[DFT-PBEsol] PdAl2 [No. 225], neutral Al vacancy (VAl), 48 atoms/cell: density of states N(E) averaged over approximately E_F ± 0.4 eV = 0.364 states/eV per atom
[DFT-PBEsol] HfTiN2 [P4/mmm]: density of states N(E) averaged over approximately E_F ± 0.4 eV = 0.401 states/eV per atom
[DFT (LDA)] MnAl12 [No. 204], Ni substituting for Al (NiAl), 1 of 24 replaced: density of states N(E) averaged over approximately E_F ± 0.4 eV = 0.397 states/eV per atom
[PBE+rVV10L] Ti4InAlC2 [No. 187], neutral In vacancy (VIn), 32 atoms/cell: density of states N(E) averaged over approximately E_F ± 0.4 eV = 0.484 states/eV per atom
[DFT-PBE] LiRh2Si2 [No. 127], In substituting for Si (InSi), 1 of 12 replaced: density of states N(E) averaged over approximately E_F ± 0.4 eV = 0.266 states/eV per atom
[DFT-PBE] NiAl [No. 166], +1.6% biaxial strain in the (0001) plane ({111} of the parent cubic lattice): density of states N(E) averaged over approximately E_F ± 0.4 eV = 0.496 states/eV per atom
[DFT-PBE] Hf4Co7Ge6 [Im-3m], neutral Hf-on-Co antisite (6-fold site), 34-atom cell: density of states N(E) averaged over approximately E_F ± 0.4 eV = 0.504 states/eV per atom
[TPSS] PtHg4 [No. 229], neutral H in an interstitial position (H_{i}), 25 atoms/cell: density of states N(E) averaged over approximately E_F ± 0.4 eV = 0.209 states/eV per atom
[DFT-PBEsol] TaSi4C5 [R3m], N substituting for C (site 3 of 5), 1 in 20 (remark: doubtful: the average over energy may be far from the value at the Fermi level itself, and can even change the other way): density of states N(E) averaged over approximately E_F ± 0.4 eV = 0.254 states/eV per atom
[DFT-r2SCAN] C14 CaMg2, neutral Ca-on-Mg antisite (CaMg) (12-fold site), 36 atoms/cell: density of states N(E) averaged over approximately E_F ± 0.4 eV = 0.624 states/eV per atom
[PW91] SrAl4 [No. 139]: density of states N(E) averaged over approximately E_F ± 0.4 eV = 0.287 states/eV per atom
[DFT-r2SCAN] Hf4AlNbC6 [C2]: density of states N(E) averaged over approximately E_F ± 0.4 eV = 0.144 states/eV per atom